Calculated properties

Formula; Space group; Method; Remark; Result
Fr4CuSi2O7; P-1; r2SCAN; -; spacing between the uppermost valence band and the next one of like spin 0.76 eV
Al8Pd3La3; Immm; r2SCAN; -; "L* value 81; colour parameter a* 1; colour coordinate b* -1; CIELAB chroma 1"
Sr2Si2Se5; P21/c; r²SCAN+rVV10; -; "⟨q_Bader⟩(Sr) 1.54 e; ⟨q_Bader⟩(Si) 1.65 e; ⟨q_Bader⟩(Se) -1.27 e"
AuAgLa; P-6m2; r2SCAN; -; "number of 5d electrons per gold atom in filled states 9.6; centre of gravity of the occupied Au 5d states with respect to the Fermi energy -4.68 eV"
Ba2LaMoO6; P21/c; r²SCAN+U; -; net magnetization 0.10 μ_B/atom
FeCoMg14O16; P4/mmm; r²SCAN+U; -; maximum spin moment within an atomic sphere 3.43 μ_B
Sr2ZnPtO6; I4/m; r2SCAN; -; theoretical band gap 0.00 eV
PaSrK2S4; P2/m; HSE06; -; theoretical band gap 1.96 eV
Nb2CrMn; P4/mmm; r2SCAN; -; N(E_F) 0.49 per eV per atom
Ru2Ca2B2C; C2/m; r2SCAN; metallic, and in good metals electrons carry most of the heat; "B/G ratio 1.85; longitudinal sound velocity 5.60 km/s; transverse acoustic velocity 3.14 km/s; average speed of sound 3.49 km/s; Debye temp. 415 K; minimum lattice thermal conductivity 1.1 W m⁻¹ K⁻¹"
sodium perchlorate (NaClO4); Pnma; r2SCAN; -; electron effective mass m* 0.61 mₑ
PbNa4; I4/m; r2SCAN; -; "EFG tensor eigenvalue V_zz for Na 0.97 ×10²¹ V/m²; EFG asymmetry (Na) 0.57; magnitude of e²qQ/h at the Na site 2.45 MHz; highest NQR transition frequency for Na 1.29 MHz; EFG tensor eigenvalue V_zz for Pb -6.48 ×10²¹ V/m²; EFG asymmetry (Pb) 0.00"